Simulation summary

Compound; Symmetry; Functional; Mean nearest-neighbour (NN) distance of nickel for a coordination number of 8 [Å]; Mean nearest-neighbour (NN) distance of cobalt for a coordination number of 8 [Å]
Sn4NiCo2Au; P2/m, monoclinic; GGA-PBEsol; 2.560; 2.622